DFT results

TiTaN (P4/nmm); LDA; near-Fermi-level density of states (DOS, window half-width ≈ 0.2 eV): 0.479 states/eV per atom
LaSc2Ga3 (P4/mmm), +1.6% biaxial strain in the (001) plane; vdW-DF-cx; near-Fermi-level density of states (DOS, window half-width ≈ 0.2 eV): 0.518 states/eV per atom; strain energy E_s: 3.504 meV atom⁻¹; ⟨σ_∥⟩ (tension positive): 1.550 GPa